r²SCAN predicts that a (10-10)-oriented surface of ZrSc<sub>6</sub>Y [P-6m2] (YSc termination above 2 Sc) has a vacuum work function of 3.32 eV.
PBE0 gives the complex formed by a lithium-on-beryllium substitution and a beryllium-site vacancy in wurtzite BeO (remark: Li_Be–v_Be(+1) can rearrange into a lower defect; Li_Be–v_Be can rearrange into a lower defect) a binding energy for Li<sub>Be</sub><sup>0</sup> + V<sub>Be</sub><sup>+</sup> -> (Li<sub>Be</sub>-V<sub>Be</sub>)<sup>+</sup> (positive means attraction) of 0.27 eV.
HSE gives the complex formed by a boron-on-aluminum substitution and a beryllium-on-aluminum substitution in AlN a total spin moment for q = 0 of 1 μB and a total spin moment for q = -1 of 0 μB.
r²SCAN with HSE06 band edges gives a strontium self-interstitial in TiSrO<sub>3</sub> [Imma] (Δμ at the growth limit of lowest defect ΔH<sub>f</sub>) (remark: By its imaginary polar vibration the perfect crystal would distort at 0 K, and these numbers are for the undistorted form) a formation energy (charge +2, Fermi level at VBM) of 0.07 eV, a formation energy (charge +1, Fermi level at VBM) of 3.45 eV and a formation energy (charge 0, Fermi level at VBM) of 6.83 eV.